First-principles data

B$_3$PAsSb (P3m1, No. 156), -1.6% uniaxial strain along [0001] by r²SCAN → strain energy per atom 3.945 meV/atom, uniaxial stress (+ tensile, − compressive) -5.429 GPa
Sn7STe6 (R-3m), on the lattice of Pb7STe6 by r²SCAN → average nearest-neighbor distance 3.211 Å, mean bond length between the Sn site and its 6 nearest neighbours 3.228 Å
Ti$_2$V (P$\bar{3}$m1, No. 164) by HSE (remark: doubtful: it includes the strain energy of another functional's geometry) → formation enthalpy 0.18 eV/atom
Ta2Ga5Co (C222) by MACE-MPA-0 (machine-learned potential) → formation enthalpy -0.15 eV/atom
Co$_2$NbSi$_3$ (P$\bar{4}$m2, No. 115) by PET-OMat-S (machine-learned potential) → bulk elastic modulus 167 GPa
Sc$_3$Ru$_2$Tl (P4/mmm, No. 123), on the lattice of Sc3Ru2Al by GGA-PBEsol → calculated band gap 0.00 eV
ScGaN2 (P3m1) by DD-r2SCANH → calculated band gap 3.63 eV
La$_3$Zn$_2$Si (P4/mmm, No. 123) by SevenNet-l3i5 (machine-learned potential) → elastic stiffness constant C$_{44}$ 31.60 GPa, Voigt-Reuss-Hill Poisson ratio ν$_{VRH}$ 0.344, polycrystalline longitudinal sound velocity 3.574 km/s, transverse wave speed c$_T$ in a polycrystalline solid 1.742 km/s, Debye temperature Θ$_D$ from the average sound velocity 196.0 K
SrRhSi (P4/nmm, No. 129) by GGA-PBEsol → bulk elastic modulus 40 GPa
IGZO (Imma, No. 74) by HSE → calculated band gap 3.39 eV; vs experimental value: InGaZnO4 (R-3m): band gap 3.5 eV (single crystal)
ordered Ti$_3$ZnAl$_{0.5}$In$_{1.5}$ (I4mm, No. 107) by PET-OMAD-S (machine-learned potential) → formation enthalpy -0.24 eV/atom
InGa4PBi4 (R3m), on the lattice of InGa4PSb4 by HSEsol → electronic DOS in a window of about ±0.2 eV centered on the Fermi energy 0.067 states/eV per atom
ScAgZnSn (Pmmm, No. 47) by GGA-PBEsol → lowest Γ-point phonon frequency excluding acoustic modes (imaginary reported as negative) 79.20 cm⁻¹
LuMgNO (P4/mmm) by r²SCAN → formation enthalpy -2.39 eV/atom
caesium hexafluorobromate (R$\bar{3}$m, No. 166), +0.75% biaxial strain in the (11-20) plane by r²SCAN → calculated E$_g$ (direct) 4.245 eV
Ga$_4$N$_2$PAs (P3m1, No. 156) by r2SCAN+SOC → electronic DOS in a window of about ±0.2 eV centered on the Fermi energy 0.063 states/eV per atom